First-principles data

Formula, Space group, Functional, Result
MgAs2, I4122, PET-OMat-S+D3(BJ) (machine-learned potential), formation energy -0.26 eV/atom
MgCdTe2, Amm2, DFT-LDA, computed band gap 1.13 eV